First-principles data

According to transition-state theory on rev-vdW-DF2//r2SCAN+rVV10 (no better than guessing on published processes), the initial uptake of MoCl5 after the inhibitor aniline (100 Pa; a full layer wherever it stays) on bare Mo(110) versus β-Si3N4(0001) with 6.0 OH and 6.0 NH per nm² (precursor at 10 Pa) (remark: this method missed its lab check on sticking probabilities; first steps on ideal surfaces, not a film's selectivity; the limits are for a further step that takes 1 s or no time; the slab has a lower form; this approach missed its lab check on selectivity; uptake on hydroxylated Si3N4 may be too high) has a lower limit of lg of the ratio of uptake rates, Mo(110) over hydroxylated Si₃N₄, at 250 °C of 3.6 and a log₁₀ of uptake rate on Mo(110) over hydroxylated Si₃N₄ (upper limit, 250 °C) of 6.5.